First-principles data

crystal & space group & system & functional & remark & result \\
\hline
Ti$_3$MoRu$_2$ & P4/mmm & - & DFT (PBEsol) & - & density of states within about 0.4 eV of the Fermi energy 0.670 states/eV per atom \\
Ba$_6$Cu$_2$AuBi$_3$ & Immm & - & r2SCAN meta-GGA & - & hole effective mass m$_h$* harmonically averaged over directions 0.335 m_0 \\
CsK$_2$Br$_3$ & Immm & at a pressure of 2 GPa & r2SCAN meta-GGA & - & ε(0) 5 \\
YHf$_2$B$_6$ & P6/mmm & - & DFT (PBEsol) & - & density of states within about 0.2 eV of the Fermi energy 0.153 states/eV per atom; G$_H$ 226.9 GPa; VRH Young's modulus 513.4 GPa; C11 549.0 GPa; C12 51.35 GPa; C13 114.6 GPa \\
In2GaN2As & P3m1 & - & DFT (PBEsol) & - & θ$_D$ from elastic constants 293.9 K \\
In$_2$Ga$_2$P$_3$As & P$\bar{4}$m2 & - & HSE12s & - & theoretical E$_g$ (direct) 1.542 eV \\
NaPtPO$_4$ & I4/mcm & - & DFT (PBEsol) & - & formation enthalpy -1.6 eV/atom \\
PbSbO$_2$I & P2$_1$/m & - & SevenNet-0+D3(BJ) (machine-learned potential) & doubtful: it relaxed to a cell whose proportions differ from the given one's by over 8% & volume per atom 23 Å3/atom \\
RbLiCdF$_6$ & P312 & - & PET-MAD-S 1.6 (machine-learned potential) & - & lowest zone-center optical phonon frequency (negative if imaginary) 71.06 cm-1 \\
Ti$_3$Ir$_2$NiAl$_3$ & P$\bar{6}$2m & - & HSE06 hybrid DFT & - & bulk modulus B 190 GPa \\
Zr$_2$InC & R$\bar{3}$m & - & HSE06 hybrid DFT & - & theoretical E$_{gap}$ 0.0 eV \\
Y$_2$Sc$_3$N$_5$ & R3m & - & DFT (PBEsol) & - & theoretical E$_{gap}$ 2.2 eV \\